According to r2SCAN+rVV10 shifted to the HSE06 gap, CdZnSe$_2$ (cadmium zinc selenide) (P$\bar{4}$m2) has a refractive index at long wavelengths of 2.49, an electronic permittivity of 6.18, a refractive index at 589 nm of 2.76, a birefringence at long wavelengths of 0.013, a birefringence at 589 nm of 0.053 and an onset of direct absorption at 1 per μm of 1.89 eV. At the r2SCAN+rVV10 level, Na3La3UTe8 (R-3m) shows a volume of 35.8 Å³/atom. According to r2SCAN+rVV10, BiSc$_5$Te$_4$ (bismuth scandium telluride) (Immm) has a mean Bader basin volume (Bi) of 39.6 Å³, a mean Bader basin volume (Sc) of 12.6 Å³ and a mean Bader basin volume (Te) of 38.0 Å³. At the r²SCAN level, Y2Pd9Te (P4/mmm) (remark: metallic, and in good metals electrons carry most of the heat) shows a bulk over shear modulus of 2.74, a longitudinal sound speed of 4.50 km/s, a transverse sound speed of 2.23 km/s, a mean sound speed of 2.50 km/s, a Debye temperature of 290 K and a minimum lattice thermal conductivity of 0.75 W/(m K). According to r2SCAN+rVV10, PtSnSe$_4$ (platinum tin selenide) (C2/m) has an electron mass (along b) of 0.36 m_e, an electron mass (at 18° from a) of 0.50 m_e and an electron mass (at 18° from the normal to the ab plane) of 1.2 m_e. At the r²SCAN level, Sr4ZnTi3O12 (Im-3m) shows a mean Bader basin volume (Sr) of 15.7 Å³, a mean Bader basin volume (Zn) of 7.6 Å³, a mean Bader basin volume (Ti) of 6.6 Å³ and a mean Bader basin volume (O) of 12.6 Å³. According to r2SCAN+U, BaCuBe$_2$F$_8$ (barium copper beryllium fluoride) (C2/m) has a nearest neighbours (Be–F) of 1.54 Å, a nearest neighbours (Cu–F) of 1.86 Å and a nearest neighbours (Ba–F) of 2.65 Å. At the r²SCAN level, Y$_3$Au$_2$Si$_4$ (yttrium gold silicide) (C2/m) shows an elastic constant (C11) of 178 GPa, an elastic constant (C12) of 71.9 GPa, an elastic constant (C13) of 64.0 GPa, an elastic constant (C22) of 211 GPa, an elastic constant (C23) of 77.5 GPa and an elastic constant (C33) of 193 GPa. At the r²SCAN level, Sr$_2$Ru$_2$As$_2$N (C2/m) shows a resistivity times mean free path along worst axis of 76.8 ×10⁻¹⁶ Ω m². According to r²SCAN, Sr3WO6 (C2/m) has a gap slope with pressure of 12.7 meV/GPa, a calculated gap slope with log volume of -1.44 eV, a calculated least direct gap slope with log volume of -2.53 eV and a hydrostatic bulk modulus of 114 GPa. At the r²SCAN level, MgPuS$_2$ (magnesium plutonium sulfide) (P$\bar{3}$m1) shows a plasma frequency of 0.33 eV, a rms Fermi velocity of 1.11 ×10⁵ m/s, a resistivity times mean free path of 720 ×10⁻¹⁶ Ω m², a lowest plasma frequency of 0.16 eV, a highest plasma frequency of 0.39 eV and a resistivity times mean free path along best axis of 520 ×10⁻¹⁶ Ω m². According to r²SCAN, intermetallic Sc$_2$Mo (P4/nmm) has a permittivity at 633 nm (ε1) of -0.01 and a permittivity at 633 nm (ε2) of 18. According to r²SCAN, EuPtCd (Pnma) has a log moment slope with log volume of 0.04 and a hydrostatic bulk modulus of 76.0 GPa. According to r²SCAN, LiAm(CN$_2$)$_2$ (P2$_1$/m) has an effective density of valence states at 300 K of 5.2e+19 per cm³, a distance to the next valence band of its spin of 0.00 eV and a distance to the valence top of the other spin of 1.03 eV. According to r²SCAN, Mg$_2$Co$_2$Ge (magnesium cobalt germanide) (P4/mbm) has a mean Bader basin volume (Mg) of 6.1 Å³, a mean Bader basin volume (Co) of 20.4 Å³ and a mean Bader basin volume (Ge) of 22.3 Å³. According to r²SCAN, La2Ir2Ge2C (C2/m) has a shear modulus of 53.9 GPa, a Young's modulus of 138 GPa, a Poisson ratio of 0.28, a density of 9.84 g/cm³, a hydrostatic bulk modulus of 100 GPa and a universal anisotropy index of 1.3. At the r2SCAN+U level, FeAsO$_2$Cl (P2$_1$/m) shows a shear modulus of 20.2 GPa, a Young's modulus of 55.3 GPa, a Poisson ratio of 0.37, a density of 4.34 g/cm³, a hydrostatic bulk modulus of 63.9 GPa and a universal anisotropy index of 16. At the r²SCAN level, RbBi(SeO$_4$)$_2$ (P$\bar{3}$) shows a mean Bader basin volume (Rb) of 28.1 Å³, a mean Bader basin volume (Bi) of 17.8 Å³, a mean Bader basin volume (Se) of 8.7 Å³ and a mean Bader basin volume (O) of 18.2 Å³. At the r²SCAN level, Ag2InGeS4 (I-4) shows a nearest neighbours (Ge–S) of 2.40 Å, a nearest neighbours (In–S) of 2.49 Å and a nearest neighbours (Ag–S) of 2.55 Å. At the r2SCAN with spin–orbit coupling level, C$_{16}$H$_{28}$N$_{10}$O$_{10}$Zn (P$\bar{1}$) shows a valence spin splitting of 0.00 meV, a valence spin splitting coefficient α of 0.00 eV Å, a conduction spin splitting of 0.00 meV and a conduction spin splitting coefficient α of 0.00 eV Å. At the r²SCAN level, BiVO4 (C2) shows an elastic constant (C46) of -4.8 GPa. According to r²SCAN, CaY$_2$Zn$_4$Si$_4$ (calcium yttrium zinc silicide) (Immm) has an absorption of a small sphere in water (400 to 700 nm) of 12 μm²/μm³ and an absorption of a small sphere in water (700 to 1350 nm) of 5.0 μm²/μm³. According to r²SCAN, intermetallic Pd$_2$AuBi (P4/mmm) has a resistivity times mean free path along worst axis of 15.7 ×10⁻¹⁶ Ω m². According to r²SCAN, V2Ni3Rh3 (Pmmm) has an elastic constant (C11) of 361 GPa, an elastic constant (C12) of 167 GPa, an elastic constant (C13) of 187 GPa, an elastic constant (C22) of 339 GPa, an elastic constant (C23) of 183 GPa and an elastic constant (C33) of 345 GPa.